First-principles data

Task: estimate the r²SCAN result for orthorhombic HfLu₂O₅ in Cmcm.
Answer: ρ 8.52 g/cm3, energy relative to the most stable decomposition products 33 meV/atom and cohesive energy 7.47 eV per atom

Q: What does r²SCAN give for CsCoS2 in C2/c?
A: The ρ is 3.67 g/cm3, the energy relative to the most stable decomposition products is -2 meV/atom, the cohesive energy is 3.69 eV per atom and the electronic DOS g(EF) is 0.25 per eV per atom.

Task: estimate the r²SCAN result for Th3PaO8 in Cmmm.
Answer: ρ 10.09 g/cm3, energy relative to the most stable decomposition products 11 meV/atom and cohesive energy 8.00 eV per atom

Q: What does r2SCAN+rVV10 give for monoclinic Hg₂As₃Br in C2/c?
A: The ρ is 7.68 g/cm3, the energy relative to the most stable decomposition products is -33 meV/atom and the cohesive energy is 2.23 eV per atom.